Q: What does r2SCAN meta-GGA give for Sn on In's site in ZnInGaO4 (R3m) (ordered model, charge +1)?
A: The distance between Sn and its 6 nearest O neighbours is 2.10 angstrom and the spring constant along the Sn–O axis for each of the 6 nearest O atoms is 6.3 eV/Å².

Q: What does r2SCAN meta-GGA give for Sn replacing Zn in zincite (zinc monoxide) (q = +2)?
A: The distance between Sn and its 3 nearest O neighbours is 1.98 angstrom, the spring constant along the Sn–O axis for each of the 3 nearest O atoms is 15.9 eV/Å², the distance between Sn and its 4th closest O neighbour is 1.99 angstrom and the bond-stretching force constant k between Sn and its 4th closest O atom is 14.6 eV/Å².

Task: estimate the r2SCAN meta-GGA result for Sn on Hf's site in monoclinic HfO2 (P21/c) (charge -2).
Answer: distance between Sn and its 4th closest O neighbour 2.44 angstrom, bond-stretching force constant k between Sn and its 4th closest O atom 0.7 eV/Å², distance between Sn and its 5th closest O neighbour 2.51 angstrom, bond-stretching force constant k between Sn and its 5th closest O atom 0.2 eV/Å², distance between Sn and its 6th closest O neighbour 2.55 angstrom and bond-stretching force constant k between Sn and its 6th closest O atom 0.5 eV/Å²

Q: What does r2SCAN meta-GGA give for cassiterite (tin(IV) oxide)?
A: The distance between Sn and its 6 nearest O neighbours is 2.07 angstrom and the spring constant along the Sn–O axis for each of the 6 nearest O atoms is 7.8 eV/Å².